First-principles data

1. NiTi in R-3m: PBE enthalpy of formation -0.11 eV atom⁻¹ [measured: NiTi (phase not stated): formation enthalpy = -66.53 kJ/mol (298 K)]
2. VNbCN in R3m: PET-OMAD-S (machine-learned potential) enthalpy of formation -0.90 eV atom⁻¹